Computed values

- NbSe2 (niobium diselenide) (space group P63/mmc, hexagonal): r2SCAN+D3(BJ) lattice constant a 3.470 Å, lattice constant c 25.00 Å [experiment: a = 3.44, c = 25.24 Å (4H, phase reported at Nb excess x 0.05-0.17)]
- ScCoP (space group Pnma, orthorhombic), (0 1 0) slab, 5.6 Å film: HISS density of states within about 0.2 eV of the Fermi level 0.456 states/eV per atom
- CdZn4Se4Te (space group Imm2, orthorhombic), (1 0 0) slab, 8.2 Å film: r²SCAN surface energy 0.34 J/m2
- Sr2Ba3CaN2Sb2 (space group Fmmm, orthorhombic): PET-OMat-S (machine-learned potential) formation energy -0.85 eV/atom